Simulation summary

According to SOGGA11, Hf₃VS₂Se₆ (P3m1, no. 156) has a density of states within about 0.4 eV of the Fermi level of 0.280 states/eV per atom, a spin polarisation near the Fermi level of 70.16 % and a largest spin moment on one atom of 1.135 μB.